First-principles data

With BEEF-vdW, we obtain for tetragonal silver copper aluminum selenide (AgCuAl2Se4) (I-42m) a bulk modulus B of 55 GPa.

With MACE-MPA-0+D3(BJ) (machine-learned potential), we obtain for rhombohedral BaCO3 (R3m) (-1% isotropic strain within the (0001) plane) an E(ε) − E(0) of 1.066 meV/atom and an average in-plane stress (tensile positive) of -1.107 GPa.

Calculations on rhombohedral magnesium mercury sulfide (Mg2Hg5S7) (R3m) with r2SCAN+rVV10+SOC yield a volume per atom of 24.5 Å³ per atom.

Calculations on cubic MnAl intermetallic (Pm-3m) (+0.8% isotropic strain within the (110) plane) with r2SCAN yield a lowest ω_opt(Γ) (< 0 if imaginary) of 294.8 1/cm.

Calculations on tetragonal rubidium sodium cadmium selenide (RbNaCdSe2) (I-4m2) with LDA yield a calculated band-gap energy of 0.95 eV.

With SevenNet-l3i5 (machine-learned potential), we obtain for tetragonal HfZrGe2As2 (P4mm) a G_VRH of 57.03 GPa, a Hill-averaged Young's modulus of 147.7 GPa, a second-order elastic constant C11 of 187.5 GPa, a second-order elastic constant C12 of 94.08 GPa, a second-order elastic constant C13 of 79.29 GPa and a second-order elastic constant C33 of 196.9 GPa.

With r2SCAN, we obtain for tetragonal copper zinc aluminum sulfide (CuZn2AlS4) (I-4) a hole effective mass (harmonic mean over directions) of 0.694 mₑ.

Calculations on tetragonal SrMgPd2Zn intermetallic (I-4m2) with r2SCAN+SOC yield a formation energy from the elements of -0.57 eV atom⁻¹.

Calculations on Heusler MnFe2Si (under biaxial strain of +1.6% in the (110) plane, other dimensions fixed) with HSE06 (remark: doubtful) yield an E(ε) − E(0) of -83.91 meV/atom and an average in-plane stress (tensile positive) of -4.436 GPa.

With r2SCAN+SOC, we obtain for orthorhombic ruthenium palladium oxide (RuPdO4) (Cmmm) a calculated band-gap energy of 0.00 eV.

Calculations on tetragonal MoNi3Al2 intermetallic (P4/mmm) with LDA yield a DOS near EF (about ±0.4 eV) of 0.663 states/eV per atom.

Calculations on hexagonal CaNiAg4 intermetallic (P-6m2) with SevenNet-0 (machine-learned potential) yield a volume per atom of 20.1 Å³ per atom.

With PBEsol, we obtain for full-Heusler TaFe2Al (Fm-3m) (remark: without LO-TO splitting) a top zone-centre optical mode of 346 1/cm.

Calculations on rhombohedral Pb4CdSTe4 (R3m) (applied [11-20]–[1-100] shear of +2.4%) with PET-OMat-S (machine-learned potential) yield an E(ε) − E(0) of 0.407 meV/atom and a τ_shear of 0.159 GPa.

Calculations on orthorhombic RhCdIn intermetallic (Imma) with HSE06 yield a longitudinal wave speed cL in a polycrystal of 4.374 km s⁻¹, a transverse sound velocity vt of the polycrystalline aggregate of 2.350 km s⁻¹ and a Debye temperature (elastic) of 283.5 K.

Calculations on tetragonal Ag3Zn intermetallic (I4/mmm) with r2SCAN yield a DOS near EF (about ±0.2 eV) of 0.262 states/eV per atom, an average vF of 13.95 10⁵ m/s, an unscreened plasma energy averaged over polarisation directions of 9.163 eV, a basal-plane Drude plasma energy ħω_p of 9.111 eV, a c-axis Drude plasma frequency of 9.264 eV and a ρ × λ (directional average) of 8.433 10⁻¹⁶ Ω m².